Calculated properties

When RbCeSe2 in R-3m is calculated with r2SCAN+rVV10 and HSE06, the electronic dielectric constant is 4.71, the ε_ion is 5.96, the real part of the refractive index is 2.17, the optical birefringence is 0.253, the sub-bandgap reflectance is 0.136 and the optical polarizability is 17.4 Å³ per formula unit.
We ran r2SCAN and r2SCAN+rVV10 on orthorhombic Rb2AgI3 in Pnma and found that its electronic dielectric constant is 3.36, its ε_ion is 2.24, its real part of the refractive index is 1.83, its optical birefringence is 0.039, its sub-bandgap reflectance is 0.086 and its optical polarizability is 25.7 Å³ per formula unit.
When tetragonal CaZnF4 in I41/amd is calculated with DFT-r2SCAN, the electronic dielectric constant is 2.10, the ε_ion is 5.43, the real part of the refractive index is 1.45, the optical birefringence is 0.037, the sub-bandgap reflectance is 0.034 and the optical polarizability is 5.63 Å³ per formula unit. As measured, CaZnF4 (I41/a) has a refractive index of 1.465 (at 589 nm, in the basal plane).
When BaCo2(AsO4)2 in R-3 is calculated with DFT-HSE06, the electronic dielectric constant is 3.32, the real part of the refractive index is 1.82, the optical birefringence is 0.051, the sub-bandgap reflectance is 0.085 and the optical polarizability is 17.8 Å³ per formula unit.
When FeTa2S6 in Cm is calculated with DFT-HSE06, the electronic dielectric constant is 11.0, the real part of the refractive index is 3.32, the optical birefringence is 1.336, the sub-bandgap reflectance is 0.288 and the optical polarizability is 30.4 Å³ per formula unit.
When orthorhombic Nd3S2Br5 in Pnma is calculated with r2SCAN and r2SCAN+rVV10, the electronic dielectric constant is 4.95, the ε_ion is 8.32, the real part of the refractive index is 2.22, the optical birefringence is 0.083, the sub-bandgap reflectance is 0.144 and the optical polarizability is 37.6 Å³ per formula unit.
We ran DFT-HSE06 on trigonal CsVMo2O8 in P-3m1 and found that its electronic dielectric constant is 3.20, its real part of the refractive index is 1.79, its optical birefringence is 0.121, its sub-bandgap reflectance is 0.080 and its optical polarizability is 23.0 Å³ per formula unit.
When orthorhombic Ga2Te2S in Imm2 is calculated with r2SCAN and r2SCAN+rVV10, the electronic dielectric constant is 7.94, the ε_ion is 3.41, the real part of the refractive index is 2.82, the optical birefringence is 0.197, the sub-bandgap reflectance is 0.227 and the optical polarizability is 23.6 Å³ per formula unit.
We ran r2SCAN and r2SCAN+rVV10 on monoclinic RbHf2Br9 in P2/c and found that its electronic dielectric constant is 3.54, its ε_ion is 3.48, its real part of the refractive index is 1.88, its optical birefringence is 0.050, its sub-bandgap reflectance is 0.093 and its optical polarizability is 42.4 Å³ per formula unit.
We ran DFT-HSE06 on K2CoCl4 in P21/c and found that its electronic dielectric constant is 2.54, its real part of the refractive index is 1.59, its optical birefringence is 0.006, its sub-bandgap reflectance is 0.052 and its optical polarizability is 15.5 Å³ per formula unit.
When tetragonal RbMnP in P4/nmm is calculated with r2SCAN+rVV10 and HSE06, the electronic dielectric constant is 6.46, the ε_ion is 3.03, the real part of the refractive index is 2.54, the optical birefringence is 0.424, the sub-bandgap reflectance is 0.189 and the optical polarizability is 11.1 Å³ per formula unit.
We ran r2SCAN and r2SCAN+rVV10 on rhombohedral AgBi2SbS6 in R3 and found that its electronic dielectric constant is 10.9, its ε_ion is 19.8, its real part of the refractive index is 3.31, its optical birefringence is 0.185, its sub-bandgap reflectance is 0.287 and its optical polarizability is 44.3 Å³ per formula unit.
When weberite-type Na2ZnAlF7 is calculated with DFT-r2SCAN (remark: has imaginary modes), the electronic dielectric constant is 1.96, the real part of the refractive index is 1.40, the optical birefringence is 0.005, the sub-bandgap reflectance is 0.028, the optical polarizability is 7.57 Å³ per formula unit and the max. polar LO freq. is 711 1/cm.
When trigonal Sr5Bi2Te2S6 in P-3m1 is calculated with DFT-HSE06, the electronic dielectric constant is 7.13, the real part of the refractive index is 2.67, the optical birefringence is 0.494, the sub-bandgap reflectance is 0.207 and the optical polarizability is 69.4 Å³ per formula unit.
When rhombohedral Y3MoO6 in R-3 is calculated with r2SCAN+U and HSE06, the electronic dielectric constant is 3.91, the ε_ion is 7.26, the real part of the refractive index is 1.98, the optical birefringence is 0.019, the sub-bandgap reflectance is 0.108 and the optical polarizability is 16.7 Å³ per formula unit.
We ran r2SCAN and HSE06 on monoclinic NaCuF3 in P21/c and found that its electronic dielectric constant is 2.22, its ε_ion is 4.06, its real part of the refractive index is 1.49, its optical birefringence is 0.029, its sub-bandgap reflectance is 0.039 and its optical polarizability is 4.02 Å³ per formula unit.